Simulation summary

crystal & space group & system & theory & remark & result \\
\hline
LaW2SiGeC & P4mm & - & PET-OMat-S (machine-learned potential) & - & elastic constant C44 74.21 GPa; Poisson's ratio (Hill) 0.265; longitudinal sound speed in the polycrystalline material 5.192 km/s; transverse acoustic velocity v_T in polycrystalline form 2.936 km/s; Debye temperature derived from elastic moduli 378.6 K \\
InGaSTe & Ima2 & - & r²SCAN & - & lattice parameter a 6.813 Å; b 7.773 Å; cell length c 8.518 Å; mass density 5.068 g/cc; average nearest-neighbor distance 2.742 Å \\
Pt₄ZrHfSc₂La₂ & No. 21 & +2.25% [100]/[001] shear strain & MGGAC & - & electronic DOS in a window of about ±0.2 eV centered on the Fermi energy 0.821 states/eV per atom \\
Rb2MgBr2Cl2 & I4/mmm & - & GGA-PBEsol & without LO-TO splitting & top zone-centre optical mode 266 cm⁻¹ \\